the gas-phase dissociation ZrHCl3 → ZrCl3 + H / r²SCAN-D4//ωB97X-D3(BJ) (remark: not checked against measurements) / D_0: 2.85 eV
gas-phase dissociation SnCl3(OMe) → SnCl2(OMe) + Cl / r²SCAN-D4//ωB97X-D3(BJ) (remark: not checked against measurements) / D_0: 3.47 eV
gas-phase dissociation RuMeCl3 → RuCl3 + CH3 / r²SCAN-D4//ωB97X-D3(BJ) (remark: not checked against measurements; a ground state's spin is unsure) / D_0: 1.93 eV
gas-phase dissociation TiMeCl3 → TiMeCl2 + Cl / r²SCAN-D4//ωB97X-D3(BJ) (remark: not checked against measurements) / D_0: 4.48 eV